Simulation summary

Formula & Space group & Case & Functional & Remark & Result \\
\hline
WS2 & - & W knock-on, 2H polytype, bonded to 6 S, 150-atom cell at 0 K, at r2SCAN+rVV10's lattice, kicked about 3° off [10-10], 65° from pointing at a bonded neighbour, on a line that passes 1.4 Å from the W atom 2.8 Å ahead, one trajectory after a recoil of 35.7 eV & RPBE on r2SCAN geometries & not checked against measurements & stored defect energy after relaxation 9.80 eV \\
InP & F-43m & recoiling P atom, bonded to 4 In, 144-atom cell at 0 K, kicked about 3° off [110], 33° from pointing at a bonded neighbour, on a line that passes 0.2 Å from the P atom 4.2 Å ahead, one trajectory after a recoil of 17.2 eV & HSE06 on r2SCAN geometries & not checked against measurements & stored defect energy after relaxation 5.52 eV \\
AlAs & F-43m, cubic & Al knock-on, bonded to 4 As, 144-atom cell at 0 K, kicked about 3° off [100], 53° from pointing at a bonded neighbour, on a line that passes 1.8 Å from the As atom 4.3 Å ahead, one trajectory after a recoil of 24.8 eV & PBEsol on r2SCAN geometries & not checked against measurements & stored defect energy after relaxation 5.53 eV \\
Sb2Te3 & - & recoiling Sb atom, tetradymite structure, bonded to 6 Te, 140-atom cell at 0 K, at r2SCAN+rVV10's lattice, kicked about 3° off [000-1], 49° from pointing at a bonded neighbour, on a line that passes 2.3 Å from the Sb atom 4.0 Å ahead, one trajectory after a recoil of 5.76 eV & PBEsol on r2SCAN geometries & not checked against measurements & stored defect energy after relaxation 2.74 eV \\
Si2N2O & - & recoiling Si atom, sinoite structure, axes c < b < a, bonded to 3 N and 1 O, 200-atom cell at 0 K, kicked about 3° off [-100], 15° from pointing at a bonded neighbour, on a line that passes 0.2 Å from the Si atom 3.1 Å ahead, one trajectory after a recoil of 27.1 eV & RPBE on r2SCAN geometries & not checked against measurements & stored defect energy after relaxation 8.22 eV \\
BN & F-43m, cubic & N knock-on, bonded to 4 B, 184-atom cell at 0 K, kicked along [0.75 0.4 1], 54° from pointing at a bonded neighbour, on a line that passes 0.9 Å from the N atom 2.4 Å ahead, one trajectory after a recoil of 32.6 eV & HSE06 on r2SCAN geometries & not checked against measurements & stored defect energy after relaxation 14.52 eV \\
AlSb & F-43m, cubic & Sb knock-on, bonded to 4 Al, 144-atom cell at 0 K, kicked along [-0.08 -1 -0.75], 33° from pointing at a bonded neighbour, on a line that passes 0.7 Å from the Sb atom 4.3 Å ahead, one trajectory after a recoil of 24.8 eV & HSE06 on r2SCAN geometries & not checked against measurements & stored defect energy after relaxation 4.11 eV \\
HfO2 & - & Hf knock-on, monoclinic baddeleyite structure, axes a < b < c, β = 99°, bonded to 7 O, 192-atom cell at 0 K, kicked about 3° off [010], 38° from pointing at a bonded neighbour, on a line that passes 1.3 Å from the O atom 1.6 Å ahead & r2SCAN molecular dynamics & not checked against measurements & stored defect energy after relaxation (42.8 eV PKA) 12.84 eV \\
GaSb & F-43m & recoiling Ga atom, bonded to 4 Sb, 144-atom cell at 0 K, kicked along [-1 -0.72 0.65], 11° from pointing at a bonded neighbour, on a line that passes 0.5 Å from the Sb atom 2.6 Å ahead, one trajectory after a recoil of 15.7 eV & DFT (r2SCAN) & not checked against measurements & stored defect energy after relaxation 5.91 eV \\
InGaZnO4 & - & O knock-on, layered, Ga/Zn-ordered structure, axes b < a < c, bonded to 1 Ga and 3 In, 182-atom cell at 0 K, kicked about 3° off [010], 43° from pointing at a bonded neighbour, on a line that passes 0.2 Å from the O atom 3.3 Å ahead & r2SCAN molecular dynamics & not checked against measurements; may depend on the k-points and the cell's size & stored defect energy after relaxation (15.7 eV PKA) 6.01 eV; stored defect energy after relaxation (17.2 eV PKA) 6.27 eV \\
AlN & P63mc & recoiling Al atom, wurtzite structure, bonded to 4 N, 192-atom cell at 0 K, kicked about 3° off [0001], 3° from pointing at a bonded neighbour, on a line that passes 0.1 Å from the N atom 1.9 Å ahead, one trajectory after a recoil of 106 eV & HSE06 on r2SCAN geometries & not checked against measurements & stored defect energy after relaxation 18.31 eV \\
MoS2 & - & Mo knock-on, 2H polytype, bonded to 6 S, 150-atom cell at 0 K, at r2SCAN+rVV10's lattice, kicked along [-0.32 1 -0.68 -0.47], 16° from pointing at a bonded neighbour, on a line that passes 0.7 Å from the S atom 2.3 Å ahead, one trajectory after a recoil of 22.6 eV & PBEsol on r2SCAN geometries & not checked against measurements & stored defect energy after relaxation 5.55 eV \\